La2Rh4Sn3Bi (space group P-4m2) was studied in DFT (r2SCAN), where its states at the Fermi level per eV per atom of its element (La 5d) equals 0.73, its states at the Fermi level per eV per atom of its element (La 4f) equals 0.077, its states at the Fermi level per eV per atom of its element (Rh 4d) equals 0.58, its states at the Fermi level per eV per atom of its element (Sn 5s) equals 0.049, its states at the Fermi level per eV per atom of its element (Sn 5p) equals 0.43 and its states at the Fermi level per eV per atom of its element (Bi 6s) equals 0.060.
Within DFT (r2SCAN), Mg2Pd3Au2 (space group C2/m, monoclinic) is found to have a states at the Fermi level per eV per atom of its element (Pd 4d) of 0.29 and a states at the Fermi level per eV per atom of its element (Au 5d) of 0.079.
Ba6AgAu5 (space group Immm) was studied in DFT (r2SCAN), where its states at the Fermi level per eV per atom of its element (Ba 5d) equals 1.13, its states at the Fermi level per eV per atom of its element (Ag 4d) equals 0.036 and its states at the Fermi level per eV per atom of its element (Au 5d) equals 0.058.
YCuZnGe2 (space group I-4m2, tetragonal) was studied in DFT (r2SCAN), where its states at the Fermi level per eV per atom of its element (Y 4d) equals 1.00, its states at the Fermi level per eV per atom of its element (Cu 3d) equals 0.15, its states at the Fermi level per eV per atom of its element (Zn 3d) equals 0.019, its states at the Fermi level per eV per atom of its element (Ge 4s) equals 0.14 and its states at the Fermi level per eV per atom of its element (Ge 4p) equals 0.31.
Sr2RhZn2 (space group C2/m, monoclinic) was studied in DFT (r2SCAN), where its states at the Fermi level per eV per atom of its element (Sr 4d) equals 0.51, its states at the Fermi level per eV per atom of its element (Rh 4d) equals 0.35 and its states at the Fermi level per eV per atom of its element (Zn 3d) equals 0.007.
Ba3ZrOs2O9 (space group P63/mmc, hexagonal) was studied in DFT (r2SCAN), where its states at the Fermi level per eV per atom of its element (Ba 5d) equals 0.077, its states at the Fermi level per eV per atom of its element (Zr 4d) equals 0.11, its states at the Fermi level per eV per atom of its element (Os 5d) equals 2.16 and its states at the Fermi level per eV per atom of its element (O 2p) equals 0.21.
FePd2Ag (space group P4/mmm, tetragonal) was studied in DFT (r2SCAN), where its states at the Fermi level per eV per atom of its element (Fe 3d) equals 0.60, its states at the Fermi level per eV per atom of its element (Pd 4d) equals 0.17 and its states at the Fermi level per eV per atom of its element (Ag 4d) equals 0.049.
Within DFT (r2SCAN), EuTl3 (space group P63/mmc) is found to have a states at the Fermi level per eV per atom of its element (Eu 5d) of 0.61, a states at the Fermi level per eV per atom of its element (Eu 4f) of 0.38, a states at the Fermi level per eV per atom of its element (Tl 6s) of 0.080 and a states at the Fermi level per eV per atom of its element (Tl 6p) of 0.47.